Task: estimate the BEEF-vdW result for Ta₂W₄Mo [R3̄m].
Answer: volume per atom 16.7 Å3/atom